Calculated properties

orthorhombic As2Ga2Hg (Cmmm); LDA; cell volume per atom 19.7 A^3/atom